Lattice constant a: calculated and measured

Nd5Co21B4 (P6/mmm)
- calculated, PBE: 5.085 Å
- expt.: 5.099 Å (298 K)

Ta3Be2 (P4/mbm)
- calculated, PBEsol: 6.455 Å
- expt.: 6.5 Å (U3Si2 type)

beta-CuI (P63mc)
- calculated, PBEsol: 4.19 Å
- calculated, r2SCAN: 4.244 Å
- calculated, PBE: 4.288 Å
- expt.: 4.31 Å (hP4)

CsCdBr3 (P63/mmc)
- calculated, PBE: 7.894 Å
- calculated, PBEsol: 7.619 Å
- calculated, r2SCAN: 7.753 Å
- expt.: 7.681 Å (hexagonal)